The band of the rock of CH3 bonded to C (mixed with the rock of CH3 bonded to N; C-C stretch of CH3 bonded to C; the highest in wavenumber of 3 such; 3 modes per cell) at the reacting site before the step O-H* + O-Hf(NEtMe)3* → (O)2Hf(NEtMe)2* + HNEtMe (earlier: Hf(NEtMe)4 binds at O-H and loses NEtMe as HNEtMe) on amorphous SiO2 with 4.1 OH/nm² (1.5 nm² cell) was studied in PBEsol (remark: not checked against measurements; one small patch, and a learned potential made the glass; rough, from few k-points), where its in-plane infrared intensity I_x + I_y per cell equals 11 km/mol.